Calculated properties

Formula & Symmetry & Case & Theory & Volume [Å³ per atom] \\
\hline
orthorhombic AgCsI$_{2}$ & No. 63 & - & r²SCAN & 41.6 \\
monoclinic CdCo$_{2}$NbP$_{3}$ & No. 11 & - & r2SCAN+rVV10 & 14.7 \\
monoclinic In$_{2}$PtTe$_{5}$ & No. 12 & - & r2SCAN+rVV10 & 29.2 \\
monoclinic GaGe$_{3}$N$_{5}$ & No. 6 & spin-unpolarized & r²SCAN & 12.1 \\
tetragonal La$_{6}$NbNi & No. 129 & - & r²SCAN & 32.6 \\
triclinic MoO$_{7}$WZr & No. 2 & - & r2SCAN+rVV10 & 11.8 \\
monoclinic Ba$_{2}$BeO$_{5}$Sr$_{2}$ & No. 11 & - & r²SCAN & 17.4 \\
tetragonal BeMn$_{3}$ & No. 139 & - & r²SCAN & 12.0 \\
cubic technetium mononitride & No. 221 & - & r²SCAN & 10.8 \\
Ti3NbP5 & Pmmn & - & r2SCAN+rVV10 & 15.2 \\
MoPdAg2 & P2/m & - & r²SCAN & 16.2 \\
orthorhombic RuSTe & No. 29 & - & r2SCAN+rVV10 & 18.4 \\